Calculated properties

dissociative electron ionization of gas-phase MoCl5(py) in which the charge goes to the released pyridine, with neutral MoCl5 and 2 outgoing electrons, py: pyridine / B2GP-PLYP-D3(BJ)//ωB97X-D3(BJ) (remark: not checked against measurements) / thermochemical threshold energy at 0 K 10.37 eV
non-polar orthorhombic (Pbcn) HfO2 with La on 12.5% of the cation sites and compensating vacancies on 3.12% of the O sites, with the dopants filling adjacent cation planes in turn, normal to the polar phase's b axis, Hf28La4O62 supercell, zero stress / HSE06 on r2SCAN+rVV10 geometries (remark: not checked against measurements) / energy relative to the polar Pca21 phase 20.5 meV per formula unit
reaction Ru(CH2CHCHCH2)(PhEt)(g) + 4 HCHO(g) → Ru(s) + 6 C2H2(g) + 4 CO(g) + 6 H2(g), PhEt: ethylbenzene / ωB97M-V with measured sublimation enthalpies (remark: this method missed its lab check) / reaction enthalpy at 298 K 12.32 eV
reaction Hf(HN(CH3)2)(N(CH3)2)2Cp(NH)* → Hf(N(CH3)2)2Cp(NH)* + HN(CH3)2* on Hf/N-terminated HfN(100) / RPBE//rev-vdW-DF2 (remark: this method puts whole depositions too far uphill) / reaction energy (each species adsorbed separately) -0.72 eV
reaction Zr(N(CH3)2)3(Cp)* → Zr(N(CH3)2)2(Cp)* + N(CH3)2* on Al-terminated D023-ZrAl3(110) / rev-vdW-DF2 (remark: this method puts whole depositions too far uphill) / reaction energy (each species adsorbed separately) -2.13 eV
thermal Rh ALD on Rh(211) (Rh(hfac)(CO)2/purge/O3/purge), doses: 10 Pa for 2 s then 100 Pa for 10 s, with 5 s purges, hfac: hexafluoroacetylacetonate / a mean-field microkinetic model on RPBE//rev-vdW-DF2 (worse than guessing on published processes) (remark: this model missed its lab check; every site acts as a step edge in the model; the precursor already loosens a ligand as it lands; the model has no sink for the precursor's carbon, so any that stays limits growth; crowding rests on a rough rule; saturation is unsure, as dense layers rebuild the surface; no growth of Rh, with solid RhO2 favoured; that may be false, as this functional puts deposition too far uphill; not yet steady) / net Rh growth per cycle (100 °C) 0.017 atoms/nm²
W on Hf's site near the interface of amorphous HfO2 on amorphous SiO2, 0.3 Å into the amorphous HfO2 from interface 2, at a site bonded to 7 O / hybrid DFT (HSE06) (remark: one site in one model; this method missed its lab check) / isotropic W-183 hyperfine coupling of the atom with the most spin (charge state +1) -147.9 MHz
CH3CH2OH(a) → CH3CHOH(a) + H(a) on the Mo(110) surface with a preadsorbed iodine density of 5.3 atoms/nm², surface cell area 1.12 nm² / r2SCAN+rVV10//rev-vdW-DF2 (remark: the same calculation in rev-vdW-DF2 missed its lab check on clean surfaces' barriers; the layer rearranges into a higher form than its reference, and a lower one may exist; the barrier may be too high, as the path starts above the reactants' lowest state) / activation barrier from the adsorbed reactant 1.15 eV / reverse activation barrier from the separately adsorbed products 0.77 eV
periodic bulk crystal of NiO (Fm-3m), etch reaction NiO(s) + 2 HCl(g) + TMEDA(g) → NiCl2(TMEDA)(g) + H2O(g) (TMEDA = tetramethylethylenediamine) / RPBE//r2SCAN+rVV10 (remark: only r2SCAN+rVV10 has a lab check's verdict) / overall reaction energy per atom removed -1.66 eV
Si diffusion along the coincidence interface of Ru(0001) with Si-terminated 3C-SiC(111), 4:3 supercell match, relative rotation 30°, with the strain (1.4% and 1.4%) applied to SiC / RPBE (remark: the same calculation in r2SCAN missed its lab check; an idealized interface) / activation energy including any defect formation (along [2-1-10]) 2.88 eV / activation energy including any defect formation (along [01-10]) 2.88 eV / activation energy in the easiest direction minus the bulk's -1.13 eV / activation energy in the easiest direction minus the bulk's, plus the segregation energy -1.63 eV
(111) surface of germanium with every outermost atom terminated by a single hydrogen atom, etch step (*Ge)Ge(OH)3 + HF(g) → *GeH + GeF(OH)3(g) (HF breaking the last Ge-Ge back bond; once the site has reacted with 2 H2O), 1.25 nm² surface cell / r2SCAN+rVV10 (remark: its k-points omit Γ, so the gap may be too wide) / calculated gap of the thin slab with its surface states (before the step) 1.50 eV / calculated gap of the thin slab with its surface states (at the transition state) 1.17 eV
amorphous oxide of In and Ga in the atomic ratio 1:5, O atom (bonded to 3 Ga at 1.88 to 1.95 Å) (the higher in coupling of 2 such), defect-free, melt-quenched sample 8 / HSE06 on r2SCAN geometries (remark: such values missed their lab check; a learned potential made the glass) / quadrupole coupling C_Q of ¹⁷O 5.92 MHz
reactant complex of the gas-phase abstraction Ni(tmeda)Cl2 + O → Ni(CH3N(CH2)CH2CH2N(CH3)CH3)Cl2 + OH, triplet; tmeda: tetramethylethylenediamine / ωB97M-V//ωB97X-D3(BJ) (remark: not checked against measurements; spin-contaminated) / enthalpy at 298 K relative to the separated reactants -66.4 kJ/mol
interstitial O atom in the vicinity of the a-HfO2/a-Al2O3 interface, in amorphous Al2O3, 4.9 Å away from interface 1, relaxed coordination 2 × Al + 1 × O in charge state 0 and 3 × Al in charge state -2 / hybrid DFT (HSE06) (remark: one site in one model; the defect moves or rebonds away from this site; its depth differs with its charge) / net spin moment (charge state -2) 0.00 μB / length of the O atom's shortest bond, to Al (charge state -2) 1.766 Å / intrinsic atomic orbital (IAO) charge of the O atom (charge state -2) -0.91 e
amorphous phase of In-Ga-Zn-O with 4:1:1 cation stoichiometry, Zn atom (neighbours O at 1.91, 1.97 and 1.99 Å; H at 1.73 Å; nearest metal In at 2.95 Å; 1.73 Å from the defect) at interstitial H (charge -1; as H on metal; nearest metals Zn at 1.7 Å, In at 1.9 Å, In at 3.1 Å, Zn at 3.2 Å and In at 3.2 Å) / r2SCAN ΔSCF (remark: not checked against measurements; a learned potential made the glass; usually not the lowest form at this charge; without the cell's charged background, about 0.2 eV higher per unit of positive charge) / core-level Zn 2p binding-energy shift (relative to its element's mean in the defect-free film) -0.26 eV
gas-phase oxidative addition TaHCp2 + H2O → TaH2Cp2(OH) / ωB97M-V//ωB97X-D3(BJ) (remark: this method missed its lab check on transition metals' reaction enthalpies; strong spin-orbit coupling is left out; the path may end in a higher isomer of the product) / reaction enthalpy at 298 K -125.6 kJ/mol / Gibbs energy of reaction at 100 °C and 1 bar -63.1 kJ/mol / Gibbs energy of reaction at 200 °C and 1 bar -46.5 kJ/mol / Gibbs energy of reaction at 300 °C and 1 bar -30.0 kJ/mol / Gibbs energy of reaction at 400 °C and 1 bar -13.7 kJ/mol
alpha-SnO (P4/nmm, #129), N replacing O adjacent to H at an interstitial site (N(O)–H(i)), charge 0, C1 but nearly Cs symmetry, local vibrational mode: the 3rd highest of 4, a bend or wag of H across its bond to N / RPBE at r2SCAN's lattice / harmonic wavenumber 623 cm-1
cubic Ni3Al (Pm-3m, #221), L1₂ structure, shear on (111) along [-1-12], all other stresses relaxed / DFT (r2SCAN) (remark: past the first instability in PBEsol) / true shear stress (at 17.5% shear strain) 15.9 GPa / true shear stress (at 21% shear strain) 17.9 GPa / true shear stress (at 24.5% shear strain) 18.9 GPa / true shear stress (at 28% shear strain) 19.2 GPa / true shear stress (at 31.5% shear strain) 18.7 GPa
β-Si3N4 (P63/m, #176), B replacing Si adjacent to a missing N atom (B(Si)–v(N)), N site with Si coordination number 3 and average bond distance 1.73 Å, supercell moment 0 μB for charge +2, 1 μB for charge +1 / DD-r2SCAN (remark: one charge is never the lowest (negative U); such values missed their lab check) / vertical emission energy if radiative (electron capture at charge +2) 2.60 eV / vertical photoionization energy (electron release from charge +1) 6.84 eV / vertical emission energy if radiative (hole capture at charge +1) 0.11 eV / vertical photoionization energy (hole release from charge +2) 4.35 eV
α-Al2O3 (R-3c), Na on Al's site, charge -1, spin 1/2, about C1 symmetry, nucleus: Al with 6 O at 1.78 to 2.03 Å, 1.96 Å from the atom with the most spin / DD-PBE0 on HSE06 geometries (remark: the sign means little, as η is near 1) / quadrupole coupling eQVzz/h of ²⁷Al 4.51 MHz
clean cation-polar (A) GaAs(111)-2×2 surface, reaction CCl4(g) → CCl3* + Cl* (dissociative adsorption; CCl3 goes to the As atom and Cl to the Ga atom) at two bonded surface atoms (bare Ga and bare As), 1.66 nm² surface cell / transition-state theory on HSE06-D3(BJ)//r2SCAN+rVV10 (remark: r2SCAN+rVV10 missed its lab check on barriers) / log10 of the rate of crossing the barrier in s⁻¹ (from the gas at 1 Torr, per free site, 400 °C) 1.0 / log10 of the rate of crossing the barrier in s⁻¹ (from the gas at 1 Torr, per free site, 550 °C) 1.3 / log10 of the rate of crossing the barrier in s⁻¹ (from the gas at 1 Torr, per free site, 700 °C) 1.6 / log10 of the rate constant of crossing the barrier in s⁻¹ (from the adsorbed state, 400 °C) 8.0 / log10 of the rate constant of crossing the barrier in s⁻¹ (from the adsorbed state, 550 °C) 8.9 / log10 of the rate constant of crossing the barrier in s⁻¹ (from the adsorbed state, 700 °C) 9.6
substitutional Al on an Si site at the coincidence interface between tetragonal MoSi2(110) and Si-terminated cubic 3C-SiC(111), substituting on the most compressed Si site, one solute atom per 0.71 nm², matched at 4:9 surface cells, rotated by 0.1°, SiC strained by -2% and -2.3% / DFT (r2SCAN) (remark: not checked against measurements; an idealized interface, with no sites tried inside the SiC) / segregation energy from a substitutional site in bulk MoSi2 (negative if bound) 0.53 eV
Si0.5Ge0.5(100)-(2×1), with one Cl on each dimer atom, etch step Cl2(g) → Cl (held as an anion, near the surface but with no covalent bond to it) + Cl (on the site's own Ge and its neighbour Si), with the surface's Ge-Si (the named bond) parted (the first reaction of Cl2 near the Ge-Si dimer bond of (*Si)2(*SiCl)GeCl), near the site: one Si atom starts bonded to Cl at 2.04, Ge at 2.38, Ge at 2.39, Ge at 2.46 Å, 1.22 nm² cell / transition-state theory on rev-vdW-DF2//r2SCAN+rVV10 (remark: r2SCAN+rVV10 missed its lab check on barriers; another bond may react more easily; one random arrangement of the alloy) / log10 of the rate of crossing the barrier in s⁻¹ (from the gas at 1 Torr, per free site, 25 °C) -2.7 / log10 of the rate of crossing the barrier in s⁻¹ (from the gas at 1 Torr, per free site, 250 °C) -0.5 / log10 of the rate of crossing the barrier in s⁻¹ (from the gas at 1 Torr, per free site, 600 °C) 0.8 / log10 of the rate constant of crossing the barrier in s⁻¹ (from the adsorbed state, 25 °C) 4.3 / log10 of the rate constant of crossing the barrier in s⁻¹ (from the adsorbed state, 250 °C) 7.5
CH3N(CH3)CH2C(CH3)O adsorbate on Al/Cu-terminated θ-phase CuAl2(101) / optB88-vdW//rev-vdW-DF2 (remark: the same calculation in rev-vdW-DF2 missed its lab check) / adsorption energy (negative if bound) -2.16 eV / formation energy (against CH4(g), H2O(g), NH3(g) and H2(g)) 3.18 eV
amorphous phase of In-Ga-Zn-O with 3:2:1 cation stoichiometry, Ga atom (bonded to 4 O; to 5 O without the defect; 2.90 Å from the defect) at interstitial H (charge +1; as a hydroxyl; nearest metals Ga at 2.5 Å, In at 2.6 Å, In at 2.7 Å, In at 2.8 Å and In at 2.8 Å) / LAK on r2SCAN geometries (remark: such values missed their lab check; a learned potential made the glass) / quadrupole coupling C_Q of ⁷¹Ga -27.1 MHz
amorphous oxide of Ga and Zn in the atomic ratio 2:1, Ga atom (bonded to 5 O; 3.88 Å from the defect) at an O vacancy holding one H (charge +1; as H on metal; the missing O was bonded to 2 Ga and 1 Zn; nearest metals Ga at 1.7 Å, Zn at 1.8 Å, Ga at 3.0 Å, Zn at 3.3 Å and Ga at 3.5 Å) / HSE06 on r2SCAN geometries (remark: such values missed their lab check; a learned potential made the glass) / quadrupole coupling C_Q of ⁷¹Ga -8.7 MHz
amorphous phase of In-Ga-Zn-O with 3:1:1 cation stoichiometry, Zn atom (bonded to 5 O; 2.41 Å from the defect) at interstitial H (charge +1; as a hydroxyl; nearest metals Ga at 2.4 Å, Zn at 2.4 Å, Zn at 2.7 Å, In at 3.0 Å and In at 3.2 Å) / LAK on r2SCAN geometries (remark: such values missed their lab check; a learned potential made the glass) / quadrupole coupling C_Q of ⁶⁷Zn 10.7 MHz
tetragonal IrO2 (P42/mnm, #136), Na interstitial migration / optB86b-vdW on r2SCAN geometries (remark: not checked against measurements) / migration barrier (along [001]) 0.23 eV / upper bound on the migration barrier (in all three dimensions) 3.11 eV / solution energy at the highest saddle (against bulk Na) 1.49 eV
reaction 9 Cu(P(CH3)3)(acac)(g) + 13 Al(C2H5)3(g) → Cu9Al4(s) + 9 Al(C2H5)2(acac)(g) + 9 P(CH3)3(g) + 21 C2H4(g) + 21/2 H2(g), acac: acetylacetonate / ωB97M-V with measured sublimation enthalpies and rev-vdW-DF2's formation energy of the solid (remark: this method missed its lab check) / reaction enthalpy at 298 K -7.16 eV
cubic ordered Mg0.125Zn0.875Se (F-43m, #216), Ag at an interstitial site (Ag(i)), alloy with ordered site occupancies, growth conditions best suited to forming the defect, μ_Ag − μ_Ag(elemental) = 0 eV / r2SCAN with HSE06 band edges (remark: a lower state may be missing; not checked against measurements) / formation energy with Fermi level at valence band top (charge +1) 0.24 eV / formation energy with Fermi level in mid gap 1.48 eV
amorphous oxide of Ga and Zn in the atomic ratio 5:1, O atom (neighbours Ga at 1.84 Å (which has 4 O), Ga at 1.94 Å (3 O), Ga at 1.98 Å (3 O); 2.49 Å from the defect) at an O vacancy with one H 2.0 Å away (charge -1; as H on metal; the missing O was bonded to 3 Ga; the metals nearest to the vacant site are Ga at 1.2 Å, Ga at 1.5 Å, Ga at 2.9 Å, Ga at 3.3 Å and Ga at 3.5 Å) / HSE06 on r2SCAN geometries (remark: such values missed their lab check; a learned potential made the glass; metals trap two of the electrons; includes a lasting rearrangement of the glass) / quadrupole coupling C_Q of ¹⁷O 6.07 MHz / field-gradient asymmetry η 0.48
ordered In0.5Ga0.5As, primary knock-on arsenic atom, CuAu-type ordered zinc blende, 2 Ga + 2 In nearest neighbours, 144-atom supercell, 0 K, PKA ≈3° from [111] and 70° from the nearest bond, impact parameter 2.2 Å to the As atom 3.3 Å ahead along the path, single trajectory at E_PKA = 9.95 eV / r2SCAN molecular dynamics / distance of the struck atom from its site (at 7.44 fs) 0.37 Å / distance of the struck atom from its site (at 9.72 fs) 0.49 Å / distance of the struck atom from its site (at 12.04 fs) 0.60 Å / distance of the struck atom from its site (at 19.2 fs) 0.93 Å / distance of the struck atom from its site (at 26.71 fs) 1.27 Å / distance of the struck atom from its site (at 40.22 fs) 1.82 Å